First-principles data

r2SCAN with spin–orbit coupling predicts that n-type carriers in CuBS2 [P2_1] (remark: The undoped crystal's own electrons and holes change the coefficient by 10 μV/K or more up to 10¹⁸ per cm³ at 900 K, and the second set's often at heavier doping and lower temperature too. Those values hang on the gap, and on giving electrons and holes the same relaxation time. r2SCAN usually makes a gap too narrow. HSE06 gives these bands a gap of 1.96 eV) has a Seebeck coefficient S at T = 900 K and doping concentration 1e+18 cm⁻³ of -625 uV/K, a Seebeck coefficient S at T = 900 K and doping concentration 1e+19 cm⁻³ of -528 uV/K, a Seebeck coefficient S at T = 900 K and doping concentration 1e+20 cm⁻³ of -332 uV/K and a Seebeck coefficient S at T = 900 K and doping concentration 1e+21 cm⁻³ of -142 uV/K.

r2SCAN with spin–orbit coupling gives holes in Sr2SiSe2S2 [P21/m] a Seebeck coefficient S at T = 900 K and doping concentration 1e+18 cm⁻³ of 711 uV/K, a Seebeck coefficient S at T = 900 K and doping concentration 1e+19 cm⁻³ of 512 uV/K, a Seebeck coefficient S at T = 900 K and doping concentration 1e+20 cm⁻³ of 315 uV/K and a Seebeck coefficient S at T = 900 K and doping concentration 1e+21 cm⁻³ of 123 uV/K.